We ran r²SCAN on La2SiO4Te (Pbcm) and found that its maximum phonon frequency is 953 cm-1, its maximum longitudinal phonon frequency at the Gamma point is 947 cm-1, its ⟨ωph⟩ is 340 cm-1, its TD derived from the average phonon frequency is 653 K, its largest phonon band gap is 242 cm-1 and its phonon zero-point energy EZP is 63.3 meV atom⁻¹.
We ran r2SCAN+U on FeOsO4 (I4_1md) (remark: may be too low, without LO-TO splitting) and found that its maximum phonon frequency is 765 cm-1.
We ran r2SCAN+rVV10 on wurtzite InAs (remark: may be too low, without LO-TO splitting) and found that its maximum phonon frequency is 230 cm-1.
When rock-salt BaS (Fm-3m) is calculated with r2SCAN+rVV10, the maximum phonon frequency is 258 cm-1, the maximum longitudinal phonon frequency at the Gamma point is 258 cm-1, the ⟨ωph⟩ is 133 cm-1, the TD derived from the average phonon frequency is 256 K, the largest phonon band gap is 17 cm-1 and the phonon zero-point energy EZP is 24.8 meV atom⁻¹. Measurements on BaS (Fm-3m) find a zone-centre LO phonon of 246 cm⁻¹.
We ran r²SCAN on Y6Pt13Al4 (Im-3m) and found that its maximum phonon frequency is 362 cm-1, its ⟨ωph⟩ is 147 cm-1, its TD derived from the average phonon frequency is 283 K, its largest phonon band gap is 131 cm-1, its phonon zero-point energy EZP is 27.4 meV atom⁻¹ and its specific isochoric heat capacity cv at T = 298 K is 0.171 J g⁻¹ K⁻¹.
We ran r²SCAN on Ca3RhO6 (R-3) and found that its maximum phonon frequency is 683 cm-1, its ⟨ωph⟩ is 335 cm-1, its TD derived from the average phonon frequency is 642 K, its largest phonon band gap is 24 cm-1, its phonon zero-point energy EZP is 62.2 meV atom⁻¹ and its specific isochoric heat capacity cv at T = 298 K is 0.619 J g⁻¹ K⁻¹.
When RbPbIO6 (P6_322) is calculated with r²SCAN, the maximum phonon frequency is 686 cm-1, the maximum longitudinal phonon frequency at the Gamma point is 686 cm-1, the ⟨ωph⟩ is 340 cm-1, the TD derived from the average phonon frequency is 652 K, the largest phonon band gap is 76 cm-1 and the phonon zero-point energy EZP is 63.2 meV atom⁻¹.
When CsK2Sc(PO4)2 (P-3m1) is calculated with r²SCAN, the maximum phonon frequency is 1168 cm-1, the maximum longitudinal phonon frequency at the Gamma point is 1168 cm-1, the ⟨ωph⟩ is 406 cm-1, the TD derived from the average phonon frequency is 780 K, the largest phonon band gap is 354 cm-1 and the phonon zero-point energy EZP is 75.6 meV atom⁻¹.